DFT results

At the HSE06 ΔSCF on r2SCAN+rVV10 geometries level, a surface Hf atom (bonded to 6 O, and to Cl of the adsorbate; 3.9 Å below the adsorbate-free surface's top heavy atom) beside intact adsorbed TiCl4 on F-terminated amorphous HfO2 (6.7 F nm⁻²) (coverage 0.84 per nm²) (remark: its lab check passed, but had no case like this; one small patch, and a learned potential made the glass; the surface is metastable, as it has a lower form; a bond of the surface opens; less sure for a transition metal in a compound) shows a Hf 4f7/2 binding energy shift relative to the substrate peak of 0.56 eV.